We ran r²SCAN on Sc₃Ge₂S (space group Immm) and found that its imaginary part of the dielectric constant due to interband transitions at 0.5 eV is 33, its imaginary part of the dielectric constant due to interband transitions at 0.75 eV is 21, its imaginary part of the dielectric constant due to interband transitions at 1 eV is 14, its imaginary part of the dielectric constant due to interband transitions at 1.25 eV is 16, its imaginary part of the dielectric constant due to interband transitions at 1.5 eV is 15 and its imaginary part of the dielectric constant due to interband transitions at 2 eV is 11.
When Sc₂Co₅P₃ (space group Cmc2₁) is calculated with r²SCAN, the ⟨V_Bader⟩(Sc) is 9.5 Å³, the ⟨V_Bader⟩(Co) is 11.7 Å³ and the ⟨V_Bader⟩(P) is 15.2 Å³.
We ran r²SCAN on ScCoRuIn (space group F4̄3m) and found that its E_form is -0.3 eV atom⁻¹.
We ran r²SCAN on Sc₄CoGe₈ (space group Pmm2) and found that its number of electrons in occupied 3d states per Sc atom is 1.9, its Sc 3d-band center vs. E_F (occupied states) is -2.00 eV, its number of electrons in occupied 3d states per Co atom is 8.1, its Co 3d-band center vs. E_F (occupied states) is -1.92 eV, its number of electrons in occupied 4s states per Ge atom is 1.4 and its Ge 4s-band center vs. E_F (occupied states) is -8.58 eV.
When Eu₆TeO₁₂ (space group R3̄) is calculated with r²SCAN, the fully spin-polarised energy range at the top of the valence band is 1.25 eV and the opposite-spin conduction band edge above the CBM is 2.51 eV.
When AgMgVO₄ (space group I4̄) is calculated with r²SCAN, the linear pressure coefficient of E_g is -32.3 meV/GPa, the calculated volume deformation potential of the band gap a_V is 1.95 eV, the calculated direct band gap deformation potential ∂E_g,dir/∂ln V is 1.71 eV and the bulk modulus B is 60.3 GPa.
We ran r²SCAN on Li2PbUO6 (space group R3) and found that its convex hull distance ΔE_hull is 40 meV/atom, its atomization energy per atom is 5.14 eV atom⁻¹, its calculated density is 7.58 g/cm^3 and its DFT+SOC formation energy is -2.294 eV atom⁻¹.
We ran r²SCAN+rVV10 shifted to the HSE06 gap on Ba4Sb2O (space group P21/m) and found that its calculated blueshift of the absorption onset from the bandgap is 0.06 eV, its photon energy at which the direct absorption coefficient reaches 10 μm⁻¹ is 1.97 eV, its direct absorption coefficient at 589 nm is 17 per μm and its ideal solar cell efficiency for a 0.5 μm thick absorber with direct absorption only is 30.1 %.
We ran r²SCAN shifted to the HSE06 gap on Pb₈O₃(B₂O₅)(BO₃)₂ (space group Aea2) and found that its a-axis refractive index at 589 nm is 2.15, its refractive index at 589 nm for light polarized along b is 2.19 and its index of refraction for c-polarized light (589 nm) is 2.19.
When Cu₃PdCl₈ (space group C2/m) is calculated with HSE, the calculated bandgap is 2.3 eV.
When Ca₂Rh₂In₃Sn (space group Cm) is calculated with r²SCAN, the elastic constant C44 is 59.9 GPa, the elastic constant C55 is 35.9 GPa, the elastic constant C66 is 27.1 GPa, the elastic constant C15 is 0.6 GPa, the elastic constant C25 is 1.2 GPa and the elastic constant C35 is 0.7 GPa.
We ran r²SCAN on Nb2Cr3Si (space group P63/mmc) and found that its bare conduction-electron plasma energy E_p is 2.71 eV, its lowest plasmon frequency is 21.26 eV, its solar absorptance of an opaque sample is 37 %, its visible light transmittance of a 10 nm film is 13 %, its hyperbolic bandwidth is 0.00 eV and its mean imaginary part of the interband dielectric function from 800 to 2500 nm is 56.
When ScPdGa (space group Pnma) is calculated with r²SCAN, the ⟨V_Bader⟩(Sc) is 11.3 Å³, the ⟨V_Bader⟩(Pd) is 23.2 Å³ and the ⟨V_Bader⟩(Ga) is 17.3 Å³.
We ran r²SCAN on Y₂PdZn₄Ga₃ (space group P4̄m2) and found that its imaginary part of the dielectric constant due to interband transitions at 0.5 eV is 82, its imaginary part of the dielectric constant due to interband transitions at 0.75 eV is 39, its imaginary part of the dielectric constant due to interband transitions at 1 eV is 24, its imaginary part of the dielectric constant due to interband transitions at 1.25 eV is 23, its imaginary part of the dielectric constant due to interband transitions at 1.5 eV is 20 and its imaginary part of the dielectric constant due to interband transitions at 2 eV is 14.
We ran r²SCAN on Ca2IrInC (space group P4/mmm) and found that its bulk modulus K is 82 GPa.
When Sr2Pt2Ga3Sn (space group Cm) is calculated with r²SCAN, the volume-specific absorption cross-section σ_abs/V of a small sphere in H₂O (400–700 nm) is 22 μm²/μm³ and the volume-specific absorption cross-section σ_abs/V of a small sphere in H₂O (700–1350 nm) is 6.3 μm²/μm³.